First-principles data

Within G0W0@ωB97X-D3(BJ)//ωB97X-D3(BJ), gaseous PCl2(NiPr2) (name: dichloro(diisopropylamino)phosphine) (remark: not checked against measurements) is found to have an IE of occupied level 19, numbered from the top with degenerate levels merged of 20.1 eV, an IE of occupied level 20, numbered from the top with degenerate levels merged of 20.4 eV, an IE of occupied level 21, numbered from the top with degenerate levels merged of 22.7 eV, an IE of occupied level 22, numbered from the top with degenerate levels merged of 24.0 eV, an IE of occupied level 23, numbered from the top with degenerate levels merged of 24.6 eV and an IE of occupied level 24, numbered from the top with degenerate levels merged of 25.4 eV. gaseous Ru(CO)4(PH3) (name: tetracarbonyl(phosphine)ruthenium) was studied in G0W0@ωB97X-D3(BJ)//ωB97X-D3(BJ) (remark: not checked against measurements), where its IE of occupied level 19, numbered from the top with degenerate levels merged equals 34.9 eV. Within G0W0@ωB97X-D3(BJ)//ωB97X-D3(BJ), gaseous SiBr(OMe)2 (name: bromodimethoxosilicon) (remark: not checked against measurements) is found to have an IE of occupied level 19, numbered from the top with degenerate levels merged of 31.4 eV and an IE of occupied level 20, numbered from the top with degenerate levels merged of 32.0 eV. gaseous NiH(iPr-amd) (name: (N,N'-diisopropylacetamidinato)hydridonickel) was studied in G0W0@ωB97X-D3(BJ)//ωB97X-D3(BJ) (remark: not checked against measurements), where its IE of occupied level 19, numbered from the top with degenerate levels merged equals 12.4 eV, its IE of occupied level 20, numbered from the top with degenerate levels merged equals 12.5 eV, its IE of occupied level 21, numbered from the top with degenerate levels merged equals 12.5 eV, its IE of occupied level 22, numbered from the top with degenerate levels merged equals 12.5 eV, its IE of occupied level 23, numbered from the top with degenerate levels merged equals 12.7 eV and its IE of occupied level 24, numbered from the top with degenerate levels merged equals 12.7 eV. gaseous CoCp(thf) (name: (cyclopentadienyl)(tetrahydrofuran)cobalt) was studied in G0W0@ωB97X-D3(BJ)//ωB97X-D3(BJ) (remark: not checked against measurements), where its IE of occupied level 19, numbered from the top with degenerate levels merged equals 13.8 eV, its IE of occupied level 20, numbered from the top with degenerate levels merged equals 15.1 eV, its IE of occupied level 21, numbered from the top with degenerate levels merged equals 15.8 eV, its IE of occupied level 22, numbered from the top with degenerate levels merged equals 15.9 eV, its IE of occupied level 23, numbered from the top with degenerate levels merged equals 16.5 eV and its IE of occupied level 24, numbered from the top with degenerate levels merged equals 16.9 eV. gaseous Hf(CF3)(NMe2)3 (name: tris(dimethylamido)(trifluoromethyl)hafnium) was studied in G0W0@ωB97X-D3(BJ)//ωB97X-D3(BJ) (remark: not checked against measurements), where its IE of occupied level 19, numbered from the top with degenerate levels merged equals 23.1 eV, its IE of occupied level 20, numbered from the top with degenerate levels merged equals 27.3 eV, its IE of occupied level 21, numbered from the top with degenerate levels merged equals 36.4 eV and its IE of occupied level 22, numbered from the top with degenerate levels merged equals 38.7 eV. Within G0W0@ωB97X-D3(BJ)//ωB97X-D3(BJ), gaseous WCl5(OEt) (name: pentachloro(ethoxo)tungsten) (remark: not checked against measurements) is found to have an IE of occupied level 19, numbered from the top with degenerate levels merged of 24.8 eV, an IE of occupied level 20, numbered from the top with degenerate levels merged of 25.0 eV, an IE of occupied level 21, numbered from the top with degenerate levels merged of 25.5 eV and an IE of occupied level 22, numbered from the top with degenerate levels merged of 32.2 eV. Within G0W0@ωB97X-D3(BJ)//ωB97X-D3(BJ), gaseous MoCp2Me2 (name: bis(cyclopentadienyl)dimethylmolybdenum) (remark: not checked against measurements) is found to have an IE of occupied level 19, numbered from the top with degenerate levels merged of 27.0 eV.